Calculations on CsScO2 (cesium scandium oxide) [R-3m] with LDA+U+SOC yield a directional harmonic mean hole mass ⟨1/mh*⟩⁻¹ of 0.939 m₀.

With PBEsol, we obtain for ordered Sr0.5Ca0.5GeO3 [P4/mmm] ((1,1) superlattice) a heat of formation of -2.30 eV/atom.

Calculations on GeSe2 [P42/nmc] with rev-vdW-DF2 yield a R at 589 nm of 33.13 %, a n(589 nm) of 3.626, an extinction coefficient k at 589 nm of 0.537, a n(193 nm) of 1.665 and an extinction coefficient k at 193 nm of 1.934. Experimentally, GeSe2 (phase not stated) has a refractive index of 3.32 (at 589 nm, greatest principal value).

With MACE-MPA-0 (machine-learned potential), we obtain for B2 RhAl [Pm-3m] a V/N of 13.5 Å^3/atom.

With r2SCAN+rVV10, we obtain for Cs2NiRhS4 (cesium nickel rhodium sulfide) [P2/m] ((3,3) superlattice) a magnetic moment per atom of 0.12 μ_B/atom.

With HSE06, we obtain for chalcopyrite CdSiAs2 [I-42d] a calculated Eg of 1.48 eV. In experiments on it, the band gap is 1.55 eV (chalcopyrite).

Calculations on ordered Ba0.5Sr0.5CdBiH [P4mm] ((1,1) superlattice) with HSE06 yield a calculated Eg of 0.74 eV.

Calculations on the Ta-Co-Ir compound TaCoIr [Pmmm] ((1,1) superlattice) with PET-OMat-S (machine-learned potential) yield a V/N of 14.3 Å^3/atom.

Calculations on ordered Hf0.25Zr0.25Ti0.5Te2 [P2/m] ((1,1) superlattice) with r2SCAN+D3(BJ) yield a density of 6.662 g/cc, a mean nearest-neighbour (NN) spacing of 2.805 Å, an a-axis lattice constant of 6.724 Å, a cell parameter along the b axis of 3.885 Å, a cell parameter along the c axis of 13.23 Å and an interaxial angle β in the conventional cell of 90.17 degrees.

With r2SCAN, we obtain for CuSbTe2 [R-3m] a heat of formation of 0.12 eV/atom.

With HSE06, we obtain for AgInSe2 (silver indium selenide) [Pmn2_1] an average DOS within approximately ±0.4 eV of the Fermi level of 0.037 states/eV per atom.

Calculations on ordered Zr0.5Ti0.5Si0.5Ge0.5 [Pmmm] ((1,1) superlattice) with WC yield an average DOS within approximately ±0.4 eV of the Fermi level of 0.582 states/eV per atom.

Calculations on the Ta-Mo-Fe compound Ta2MoFe [P4/mmm] with PBEsol yield an isotropic Poisson ratio (VRH) of 0.343, a longitudinal wave velocity of the polycrystalline aggregate of 4.999 km s⁻¹, a shear sound speed (polycrystalline) of 2.444 km s⁻¹ and a Debye temperature ΘD from the average sound velocity of 330.4 K.

With PBEsol, we obtain for ordered SrYAgSe0.5S0.5Te2 [Amm2] a heat of formation of -1.34 eV/atom.

With r2SCAN, we obtain for CuInSeS [Pmm2] ((1,1) superlattice) (remark: doubtful: the gap is so narrow that the bands may be inverted) an electron effective mass of 0.07 m₀.

With PET-OMat-S (machine-learned potential), we obtain for the Ba-Pt-Cu-Au compound Ba4Pt2CuAu [R3m] ((1,1) superlattice) a heat of formation of -0.53 eV/atom.

With r2SCAN, we obtain for FeCo2Al [Fm-3m] a magnetic moment per atom of 1.25 μ_B/atom. Measurements on it find a saturation moment per atom of 1.24 μB (Heusler).

With PBEsol, we obtain for PrTiGe (praseodymium titanium germanide) [P4/nmm] a magnetic moment per atom of 0.81 μ_B/atom.

With rVV10, we obtain for the Zr-Nb-Cd compound ZrNb2Cd [P4_2/mmc] (remark: doubtful: it includes the strain energy of another functional's geometry) a heat of formation of 0.15 eV/atom.

Calculations on HfBiSb (hafnium bismuth antimonide) [P4/nmm] ((1,1) superlattice) with r2SCAN yield a density of 10.85 g/cc, a mean nearest-neighbour (NN) spacing of 2.974 Å, an a-axis lattice constant of 4.228 Å, a cell parameter along the c axis of 8.719 Å, an average bond length from Sb to its 5 closest atoms of 3.089 Å and an average bond length from Bi to its 5 closest atoms of 3.036 Å.

Calculations on ordered SrSbO2Br0.5Cl0.5 [P-1] ((2,2) superlattice) with optB88-vdW yield an electron effective mass of 0.94 m₀.

With r2SCAN, we obtain for YAgSi [P63/mmc] a heat of formation of -0.61 eV/atom.

Calculations on RbTlF2 (rubidium thallium fluoride) [Pmmn] ((2,2) superlattice) with LDA yield a calculated Eg of 3.28 eV.

Calculations on LiNbO3-type MgTiO3 [R3c] with PBEsol yield a directional harmonic mean hole mass ⟨1/mh*⟩⁻¹ of 1.851 m₀.

Calculations on Zn2SiGeP2Sb2 [P1] (2 + 2 superlattice) with MS0 (remark: doubtful: it includes the strain energy of another functional's geometry) yield a heat of formation of -0.08 eV/atom.

Calculations on LuScCu2Si2 (lutetium scandium copper silicide) [P-6m2] ((2,2) superlattice) with PBEsol yield a V/N of 16.2 Å^3/atom.

With PBEsol+DMFT, we obtain for PdPtZn2O4 (palladium platinum zinc oxide) [R-3m] ((1,1) superlattice) a largest persistent d-electron local moment in the paramagnet of 0.065 μ_B, a maximum instantaneous local moment of a d shell of 0.827 μ_B and a m*/m_band of 1.034.

With SG4, we obtain for ScZrP2 [R-3m] a V/N of 17.9 Å^3/atom.

With PBEsol, we obtain for NaBC [P6_3/mmc] (remark: doubtful) a directional harmonic mean hole mass ⟨1/mh*⟩⁻¹ of 0.557 m₀.

Calculations on K2NbCl2Br4 [C2/m] with r2SCAN yield an average bond length from K to its 11 closest atoms of 3.595 Å.

With PBEsol+DMFT, we obtain for the Cu-Ni-Ag compound Cu4NiAg [Amm2] a largest persistent d-electron local moment in the paramagnet of 0.132 μ_B, a maximum instantaneous local moment of a d shell of 0.955 μ_B and a m*/m_band of 1.290.

With PET-OMat-S (machine-learned potential), we obtain for NbMoN (niobium molybdenum nitride) [P4/nmm] an incompressibility of 279 GPa.